Computed values

Compound, System, Theory, Remark, Anisotropic component (A∥ − A_iso)/2 of the ⁹¹Zr hyperfine tensor [MHz]
monoclinic ZrO2, "vacancy–gallium complex (V_{O}–Ga_{Zr}), charge -2, spin 1/2, on the O site with 3 Zr at a mean 2.09 Å, about C1 symmetry, nucleus: Zr with 7 O at 2.05 to 2.28 Å, 3.38 Å from the atom with the most spin", PBEsol on HSE06 geometries, "hardly checked against measurements for such a metal; the orbital term is left out, and may be large; the isotropic part lacks core polarization", -2.02